{"formula": "Pd6InAl", "sg": "P4/mmm", "xc": "DFT-r2SCAN", "number of electrons in occupied 4d states per Pd atom": 9.3, "occupied Pd 4d band center relative to the Fermi level [eV]": -2.67, "number of electrons in occupied 5s states per In atom": 1.1, "occupied In 5s band center relative to the Fermi level [eV]": -5.90, "number of electrons in occupied 5p states per In atom": 1.9, "occupied In 5p band center relative to the Fermi level [eV]": -3.64}
{"formula": "tetragonal SrHg4F10", "sg": "I4/m", "xc": "DFT-r2SCAN", "number of electrons in occupied 5d states per Hg atom": 9.9, "DOS-weighted average of E − E_VBM over occupied Hg 5d states [eV]": -3.23, "number of electrons in occupied 2p states per F atom": 5.7, "DOS-weighted average of E − E_VBM over occupied F 2p states [eV]": -1.91}
{"formula": "Gd(NO3)3", "sg": "P21/c", "xc": "r2SCAN+rVV10", "number of electrons in occupied 5d states per Gd atom": 1.2, "DOS-weighted average of E − E_VBM over occupied Gd 5d states [eV]": -4.18, "number of electrons in occupied 4f states per Gd atom": 7.1, "DOS-weighted average of E − E_VBM over occupied Gd 4f states [eV]": -2.65, "number of electrons in occupied 2p states per N atom": 1.8, "DOS-weighted average of E − E_VBM over occupied N 2p states [eV]": -7.56}
{"formula": "trigonal KMgInCl6", "sg": "P-31c", "xc": "r2SCAN+rVV10", "number of electrons in occupied 3p states per K atom": 6.0, "DOS-weighted average of E − E_VBM over occupied K 3p states [eV]": -10.77, "number of electrons in occupied 5s states per In atom": 0.8, "DOS-weighted average of E − E_VBM over occupied In 5s states [eV]": -5.71, "number of electrons in occupied 5p states per In atom": 1.4, "number of electrons in occupied 3p states per Cl atom": 5.6}
{"formula": "triclinic C14H12ClNO2", "sg": "P-1", "xc": "r2SCAN+rVV10", "number of electrons in occupied 2p states per N atom": 3.6, "DOS-weighted average of E − E_VBM over occupied N 2p states [eV]": -5.90, "number of electrons in occupied 3p states per Cl atom": 5.1, "DOS-weighted average of E − E_VBM over occupied Cl 3p states [eV]": -3.75}
{"formula": "tetragonal Pt9Ga2Sn", "sg": "P4/mmm", "xc": "DFT-r2SCAN", "number of electrons in occupied 5s states per Sn atom": 1.5, "occupied Sn 5s band center relative to the Fermi level [eV]": -7.88, "number of electrons in occupied 5p states per Sn atom": 2.5, "occupied Sn 5p band center relative to the Fermi level [eV]": -5.28}
{"formula": "tetragonal Ba2RhO4", "sg": "I4_1/acd", "xc": "DFT-r2SCAN", "number of electrons in occupied 5p states per Ba atom": 5.9, "occupied Ba 5p band center relative to the Fermi level [eV]": -11.42, "number of electrons in occupied 4d states per Rh atom": 7.0, "occupied Rh 4d band center relative to the Fermi level [eV]": -3.51, "number of electrons in occupied 2p states per O atom": 5.1, "occupied O 2p band center relative to the Fermi level [eV]": -2.84}
{"formula": "C8H12NNaO10", "sg": "P-1", "xc": "r2SCAN+rVV10", "number of electrons in occupied 1s states per H atom": 0.4, "DOS-weighted average of E − E_VBM over occupied H 1s states [eV]": -5.95}
{"formula": "AlAsTe", "sg": "Pca21", "xc": "DFT-r2SCAN", "number of electrons in occupied 3p states per Al atom": 1.9, "number of electrons in occupied 4s states per As atom": 1.6, "DOS-weighted average of E − E_VBM over occupied As 4s states [eV]": -10.93, "number of electrons in occupied 4p states per As atom": 3.6, "DOS-weighted average of E − E_VBM over occupied As 4p states [eV]": -3.19, "number of electrons in occupied 5s states per Te atom": 1.7}
{"formula": "tetragonal VPd14Al", "sg": "P4/mmm", "xc": "DFT-r2SCAN", "number of electrons in occupied 3d states per V atom": 3.6, "occupied V 3d band center relative to the Fermi level [eV]": -2.10, "number of electrons in occupied 4d states per Pd atom": 9.3, "occupied Pd 4d band center relative to the Fermi level [eV]": -2.73, "number of electrons in occupied 3p states per Al atom": 2.0, "occupied Al 3p band center relative to the Fermi level [eV]": -4.00}
{"formula": "RbLiHgSe2", "sg": "I-4m2", "xc": "r2SCAN+rVV10", "number of electrons in occupied 4p states per Rb atom": 6.0, "DOS-weighted average of E − E_VBM over occupied Rb 4p states [eV]": -10.80, "number of electrons in occupied 5d states per Hg atom": 10, "DOS-weighted average of E − E_VBM over occupied Hg 5d states [eV]": -6.58, "number of electrons in occupied 4p states per Se atom": 5.1, "DOS-weighted average of E − E_VBM over occupied Se 4p states [eV]": -1.72}
{"formula": "KThReN4", "sg": "P21/m", "xc": "DFT-r2SCAN", "number of electrons in occupied 3p states per K atom": 6.0, "DOS-weighted average of E − E_VBM over occupied K 3p states [eV]": -12.71, "number of electrons in occupied 6d states per Th atom": 1.6, "DOS-weighted average of E − E_VBM over occupied Th 6d states [eV]": -2.58, "number of electrons in occupied 5f states per Th atom": 0.6, "DOS-weighted average of E − E_VBM over occupied Th 5f states [eV]": -1.33}